Simulation summary

formula & symmetry & system & functional & E_surf [J/m2] \\
\hline
(101)-oriented C1 Co1 Y1 surface & P42/mmc, No. 131 & terminated by half a plane of Co, with Y beneath & r²SCAN & 1.86 \\
(100)-oriented Ag2 Ge1 Mg1 O4 surface & I-4, No. 82 & O-terminated, with O and Ag2MgGe beneath & r²SCAN & 1.01 \\
(100)-oriented Hg4 Pt1 surface & Im-3m, No. 229 & terminated by half a plane of Hg, with Pt beneath & r²SCAN & 0.80 \\
Sr3AlHO4 & I4/mcm & (112) surface, ending in half a plane of Sr4O2 over 2 O & r²SCAN & 0.97 \\
(100)-oriented B2 Ge1 Mg2 Rh5 surface & P4/mbm, No. 127 & Rh-terminated, with Mg beneath & r²SCAN & 2.06 \\
(40-1)-oriented Cu2 O5 W1 surface & C2/m, No. 12 & terminated by O (out of 5 O), with CuW0.5 (out of Cu4W2), 1.5 O (out of 5 O), 3.5 O (out of 5 O), Cu3W1.5 (out of Cu4W2), 4 O (out of 5 O) and 5 O beneath & r²SCAN & 0.62 \\
Y3Au3Sb4 & I-43d & (110) surface, ending in half a plane of Sb over YAu & r²SCAN & 0.97 \\
(10-11)-oriented La2 Zn17 surface & R-3m, No. 166 & terminated by half a plane of Zn, with LaZn2 beneath & r²SCAN & 1.18 \\
(100)-oriented O3 S1 surface & P21/c, No. 14 & terminated by half a plane of O, with half a plane of S, half a plane of O, half a plane of S, half a plane of O and 2 O beneath & r2SCAN+rVV10 & 0.20 \\
(101)-oriented Ba1 Cu1 F1 Se1 surface & P4/nmm, No. 129 & Ba-terminated, with CuF beneath & r²SCAN & 0.59 \\
(0001)-oriented Ru surface & - & Ru-terminated, with Ru beneath & r²SCAN & 2.84 \\
(001)-oriented N1 Pr3 S3 surface & Pnma, No. 62 & S-terminated, with S, Pr, Pr, Pr, NS, NS, Pr, Pr, Pr, S, S, S, S and 2 Pr beneath & r²SCAN & 0.51 \\
CsCl-type LaHg & Pm-3m & (110) surface, ending in LaHg over LaHg & r²SCAN & 0.76 \\
Cs2In2(Te4O10)(TeO3)2 & P-1 & (11-1) surface, ending in O over O (out of CsO2), CsO (out of CsO2) and Te & r²SCAN & 0.49 \\
Y2MnSe4 & Fd-3m & (111) surface, ending in half a plane of Y over Mn & r2SCAN+rVV10 & 0.79 \\
Ca2BeSi2O7 & P-421m & (100) surface, ending in CaO over SiO & r²SCAN & 1.50 \\